{"formula": "orthorhombic VIr", "xc": "r²SCAN", "electric field gradient V_zz at Ir [×10²¹ V/m²]": 5.61, "η_Q(Ir)": 0.62}
{"formula": "LaRhIr2Al4", "sg": "No. 166", "xc": "r²SCAN", "electric field gradient V_zz at Ir [×10²¹ V/m²]": -1.18, "η_Q(Ir)": 0.00, "magnitude of e²qQ/h at the Ir site [MHz]": 23.4, "maximum iridium nuclear quadrupole resonance (NQR) frequency [MHz]": 11.7}